orthorhombic In₂MoTeO₈ (Cmmm, No. 65) was studied in HSE06, where its calculated direct band gap equals 0.54 eV, its calculated electronic band gap E_g with SOC included equals 0.32 eV and its calculated direct gap E_g,dir with spin-orbit coupling included equals 0.56 eV.
Within r2SCAN+rVV10, C6H8CaN2O8S2 (P-1) is found to have a calculated direct band gap of 2.87 eV.
Within r2SCAN+rVV10, monoclinic AgPb₂HCl₆ (P2₁/c, No. 14) is found to have a calculated direct band gap of 3.50 eV and a calculated electronic band gap E_g with SOC included of 2.81 eV.
Within HSE06, tetragonal CaPdF₄ (I4/mcm, No. 140) is found to have a calculated direct band gap of 3.43 eV and a calculated electronic band gap E_g with SOC included of 3.40 eV.